HSE predicts that Hf2ZrSiO8 (Pm) has a calculated energy gap of 5.6 eV.